DFT results

Task: estimate the r2SCAN result for a ScPtZn2(221) slab [Fm-3m].
Answer: work function 3.96 eV